{"formula": "W2TaGe3Si3", "sg": "I4mm", "xc": "GGA-PBEsol", "density of states N(E) averaged over approximately EF ± 0.2 eV [states/eV per atom]": 0.236}
{"formula": "ordered RuGe0.5Si0.5", "sg": "Pmc21", "xc": "GGA-PBEsol", "density of states N(E) averaged over approximately EF ± 0.2 eV [states/eV per atom]": 0.709}
{"formula": "Si5C3Ge2", "sg": "Imm2", "case": "biaxially strained by +3% in the (001) plane, cell otherwise fixed", "xc": "GGA-PBEsol", "density of states N(E) averaged over approximately EF ± 0.2 eV [states/eV per atom]": 0.146, "strain energy Es [meV atom⁻¹]": 21.93, "mean biaxial stress (tension positive) [GPa]": 8.405}
{"formula": "TaWCSi", "sg": "R3m", "xc": "WC", "density of states N(E) averaged over approximately EF ± 0.2 eV [states/eV per atom]": 0.724, "Fermi velocity averaged over the Fermi surface [10⁵ m/s]": 4.189}
{"formula": "CdSnTe2", "sg": "P4mm", "xc": "optB88-vdW", "density of states N(E) averaged over approximately EF ± 0.2 eV [states/eV per atom]": 0.373, "Fermi velocity averaged over the Fermi surface [10⁵ m/s]": 4.447}
{"formula": "B2 RuTi", "sg": "Pm-3m", "case": "ε_biax = +1.6% in the (110) plane", "xc": "r²SCAN", "density of states N(E) averaged over approximately EF ± 0.2 eV [states/eV per atom]": 0.240, "Fermi velocity averaged over the Fermi surface [10⁵ m/s]": 6.535, "strain energy Es [meV atom⁻¹]": 8.662, "mean biaxial stress (tension positive) [GPa]": 5.813}
{"formula": "ordered Hf0.5Zr0.5", "sg": "P-6m2", "case": "ε_biax = +1% in the (0001) plane", "xc": "GGA-PBE", "density of states N(E) averaged over approximately EF ± 0.2 eV [states/eV per atom]": 0.900, "Fermi velocity averaged over the Fermi surface [10⁵ m/s]": 3.214, "strain energy Es [meV atom⁻¹]": 2.664, "mean biaxial stress (tension positive) [GPa]": 1.753}
{"formula": "Al", "sg": "Fm-3m", "xc": "GGA-PBEsol", "density of states N(E) averaged over approximately EF ± 0.2 eV [states/eV per atom]": 0.384, "Fermi velocity averaged over the Fermi surface [10⁵ m/s]": 14.91, "polycrystalline shear modulus in the Voigt-Reuss-Hill approximation [GPa]": 35.39, "modulus of elasticity (Hill average) [GPa]": 92.95, "stiffness matrix element C11 [GPa]": 122.6, "stiffness matrix element C12 [GPa]": 63.05, "observed": "shear modulus = 26.2 GPa (high purity, annealed), Young's modulus = 71 GPa (in tension), C11 = 107.3 GPa (fcc, single crystal, 298 K), C12 = 61.3 GPa (cubic, single crystal, 298 K)"}
{"formula": "Cu5Pd", "sg": "C2/m", "xc": "SCAN", "density of states N(E) averaged over approximately EF ± 0.2 eV [states/eV per atom]": 0.291}
{"formula": "α-nickel(II) sulfide", "sg": "P63/mmc", "case": "initial structure: P63mc", "xc": "r²SCAN", "density of states N(E) averaged over approximately EF ± 0.2 eV [states/eV per atom]": 0.640, "Fermi velocity averaged over the Fermi surface [10⁵ m/s]": 3.402, "ΔE relative to P-3m1 [meV atom⁻¹]": 0.00}
{"formula": "CsCl-type AuLu", "xc": "LDA", "density of states N(E) averaged over approximately EF ± 0.2 eV [states/eV per atom]": 0.491, "Fermi velocity averaged over the Fermi surface [10⁵ m/s]": 7.040}
{"formula": "L10 FeNi", "sg": "P4/mmm", "case": "ε_biax = -1.5% in the (001) plane", "xc": "GGA-PBEsol", "density of states N(E) averaged over approximately EF ± 0.2 eV [states/eV per atom]": 0.635, "Fermi velocity averaged over the Fermi surface [10⁵ m/s]": 4.621, "spin polarization near the Fermi level [%]": -23.59, "maximum local spin moment [μ_B]": 2.493, "strain energy Es [meV atom⁻¹]": 4.986, "mean biaxial stress (tension positive) [GPa]": -4.215, "observed": "unstrained Fe0.5Ni0.5 (alloy, Fm-3m): ordered moment = 2.6 μB (for Fe, neutron diffraction and magnetometry)"}
{"formula": "MgSnSe2", "sg": "P-6m2", "xc": "r²SCAN", "remark": "doubtful", "density of states N(E) averaged over approximately EF ± 0.2 eV [states/eV per atom]": 0.058}
{"formula": "PdPtGeSi", "sg": "Pm", "case": "+2.4% strain along the [100] axis, no transverse cell relaxation", "xc": "GGA-PBEsol", "density of states N(E) averaged over approximately EF ± 0.2 eV [states/eV per atom]": 0.276, "strain energy Es [meV atom⁻¹]": 6.189, "uniaxial stress (+ tensile, − compressive) [GPa]": 5.429}
{"formula": "TiTaSi2", "sg": "R-3m", "case": "ε_biax = -2% in the (0001) plane", "xc": "GGA-PBE", "density of states N(E) averaged over approximately EF ± 0.2 eV [states/eV per atom]": 0.565, "Fermi velocity averaged over the Fermi surface [10⁵ m/s]": 4.217}
{"formula": "AuIn", "sg": "Cmmm", "case": "at 1.5 GPa", "xc": "GGA-PBE", "density of states N(E) averaged over approximately EF ± 0.2 eV [states/eV per atom]": 0.270, "Fermi velocity averaged over the Fermi surface [10⁵ m/s]": 12.95}